Calculated properties

rock-salt TiC [Fm-3m], (001) surface, 4.3 Å film
functional: PW91
D(E) averaged from about 0.2 eV below to about 0.2 eV above EF: 0.227 states/eV per atom

Be2PI [R3m], sheet, 2 layers
functional: PBEsol+SOC
remark: doubtful
valence band maximum below the vacuum level: 5.24 eV